Formula  Symmetry  Functional  Result
Zn2MnSiO4(OH)2  P21/c  r²SCAN + spin-orbit coupling  orbital magnetic moment of manganese with spins along the b axis 0.002 Bohr magnetons; local orbital moment on Mn with [1 0 0.55] as the spin quantisation axis 0.002 Bohr magnetons
C10H10Cl4MnN2  C2/c  r²SCAN + spin-orbit coupling  local orbital moment on Mn with [1 0 0.30] as the spin quantisation axis 0.005 Bohr magnetons; orbital magnetic moment of manganese with spins along the b axis 0.004 Bohr magnetons
CoFe6  R-3  r²SCAN + spin-orbit coupling  Fe orbital moment for magnetization along the c axis 0.049 Bohr magnetons; m_orb(Fe) for M ∥ a 0.048 Bohr magnetons
RhFeScSi2  I-4m2  r²SCAN + spin-orbit coupling  orbital magnetic moment of scandium with spins along the b axis -0.003 Bohr magnetons; orbital magnetic moment of iron with spins along the b axis 0.054 Bohr magnetons; local orbital moment on Sc with [1 0 −0.08] as the spin quantisation axis -0.003 Bohr magnetons; local orbital moment on Fe with [1 0 −0.08] as the spin quantisation axis 0.052 Bohr magnetons
Co2LaAs2  P4/nmm  r²SCAN + spin-orbit coupling  La orbital moment for magnetization along the c axis -0.004 Bohr magnetons; m_orb(La) for M ∥ a -0.007 Bohr magnetons
ZnFe2Ti  P4/mmm  r²SCAN + spin-orbit coupling  Ti orbital moment for magnetization along the c axis -0.021 Bohr magnetons; Fe orbital moment for magnetization along the c axis 0.052 Bohr magnetons; m_orb(Fe) for M ∥ a 0.047 Bohr magnetons
Pd14CrAs  Amm2  r²SCAN + spin-orbit coupling  orbital magnetic moment of chromium with spins along the b axis 0.049 Bohr magnetons; orbital magnetic moment of arsenic with spins along the b axis 0.002 Bohr magnetons; Cr orbital moment for magnetization along the c axis 0.022 Bohr magnetons; As orbital moment for magnetization along the c axis 0.002 Bohr magnetons
MnSrN2  P21/c  r²SCAN + spin-orbit coupling  local orbital moment on Mn with [−0.37 0 1] as the spin quantisation axis -0.011 Bohr magnetons; m_orb(Mn) for M ∥ [403] -0.013 Bohr magnetons